Q: What does DFT-r2SCAN give for monoclinic lead sesquioxide (space group P2₁/c) (+2% [100] uniaxial strain)?
A: The distance from Pb to its farthest first-shell neighbor is 3.088 angstrom and the ⟨ε_⊥⟩ is -0.520 %.

Q: What does r2SCAN+rVV10 give for PbO (space group Pnma) (-3% biaxial strain in the (100) plane) (remark: doubtful)?
A: The distance from Pb to its farthest first-shell neighbor is 2.441 angstrom.

Q: What does DFT-HSE06 give for Pb2SnS3 (space group Immm) (+1% biaxial strain in the (010) plane)?
A: The distance from Pb to its farthest first-shell neighbor is 3.030 angstrom and the relative change in the (010) interplanar spacing is -0.251 %.

Task: estimate the DFT-r2SCAN result for orthorhombic lead chloride (at 4 GPa).
Answer: distance from Pb to its farthest first-shell neighbor 3.010 angstrom and volume change -9.615 %

Task: estimate the DFT-PBEsol result for Ta9Sn2Pb (space group C2/m) (-1.2% biaxial strain in the (100) plane).
Answer: distance from Pb to its farthest first-shell neighbor 3.112 angstrom and relative change in the (100) interplanar spacing 1.988 %

Task: estimate the DFT-r2SCAN result for SrPbHf2O6 (space group Imm2) (-1% uniaxial strain along [001]).
Answer: distance from Pb to its farthest first-shell neighbor 2.613 angstrom and ⟨ε_⊥⟩ 0.305 %

Q: What does DFT-r2SCAN give for monoclinic CdPb₂S₂Se (space group Cm) (+3% (001) biaxial strain)?
A: The distance from Pb to its farthest first-shell neighbor is 3.514 angstrom and the relative change in the (001) interplanar spacing is -2.893 %.

Task: estimate the r2SCAN+rVV10 result for monoclinic PbBrI (space group P2₁/m) (-1% (100) biaxial strain).
Answer: distance from Pb to its farthest first-shell neighbor 3.222 angstrom and relative change in the (100) interplanar spacing 1.079 %